compound; symmetry; case; functional; remark; result
Mg3Y3IrCuZn; P3; neutral Ir-on-Mg antisite, 27-atom cell; DFT (r2SCAN); -; electronic DOS in a window of about ±0.4 eV centered on the Fermi energy 0.698 states/eV per atom
Ca3LaPt2Si2; Pm; -; DFT (r2SCAN); -; "polycrystalline longitudinal elastic wave velocity v_l 3.878 km s⁻¹; S-wave velocity of the polycrystalline material 1.939 km s⁻¹; Debye temperature Θ_D from the average sound velocity 222.2 K"
Co2ZrSi2; I4/mmm; Hf atom occupying a Co lattice site, 1 of 10 replaced; HSEsol; -; electronic DOS in a window of about ±0.4 eV centered on the Fermi energy 0.323 states/eV per atom
Sr3CaAg8Al8; I4mm; -; DFT (r2SCAN); -; "calculated density 5.296 g/cm3; average nearest-neighbor distance 2.779 Å; average distance between Sr and its 16 nearest neighbours 3.480 Å; average distance between Ca and its 16 nearest neighbours 3.437 Å"
Mn6FeCo5(001) surface; Immm; 17.8 Å thick; vdW-DF-C09; -; WF 4.66 eV
CaMgZn2Al(100) surface; I-4m2; 10.5 Å thick; DFT (r2SCAN); -; surface energy γ 1.00 J/m2
Al5Se8; -; (001) surface slab, around 10 angstroms thick, outermost selenium swapped out for tellurium; DFT (PBEsol); -; theoretical VBM–CBM gap 0.00 eV
BaNiGe2(11-20) surface; R-3m; 8.1 Å thick; DFT (r2SCAN); -; electronic DOS in a window of about ±0.2 eV centered on the Fermi energy 0.626 states/eV per atom
YAuO2; R-3m; -; hybrid DFT (HSE06); -; theoretical VBM–CBM gap 3.62 eV
Sr2Pd2Ga(100) surface; Fdd2; 5.1 Å thick; SG4; -; electronic DOS in a window of about ±0.2 eV centered on the Fermi energy 0.598 states/eV per atom
Mg2Zn4Se3Te3; Cm; I atom occupying a Te lattice site (next to 4 Zn), 1 of 9 replaced; DFT (r2SCAN); doubtful; substitutional energy 1.37 eV
HfCo3Al2; P-3m1; Zn atom occupying a Co lattice site (next to 4 Al and 4 Hf), 1 of 18 replaced; DFT (PBEsol); -; "electronic DOS in a window of about ±0.4 eV centered on the Fermi energy 0.551 states/eV per atom; spin polarisation near the Fermi level 14.71 %; total magnetization of the cell 4.989 μ_B; highest spin magnetic moment among all atomic sites 0.617 μ_B"